{"formula": "bare w-ZnO(101̄0)", "case": "surface Zn atom (bonded to 3 O, and to C of the adsorbate; 0.3 Å above the adsorbate-free surface's top heavy atom) beside the adsorbed product of the step GaMe3 → GaMe2* + Me*, adsorbate coverage of 0.75 per nm²", "xc": "HSE06 ΔSCF on r2SCAN+rVV10 geometries", "remark": "its lab check passed, but had no case like this; its calibration, in a metal, may not carry over; the product may have lower forms", "BE(Zn 2p3/2) relative to E_vac of the surface prior to adsorption (single-line experimental calibration) [eV]": 1025.83}